1. CdSnAsSb (R3m, No. 160), using the ZnSnAsSb cell parameters: DFT-LDA calculated VBM–CBM gap 0.00 eV
2. Heusler ScCo2Sn: r2SCAN meta-GGA (remark: without LO-TO splitting) highest Γ-point phonon frequency 264 cm-1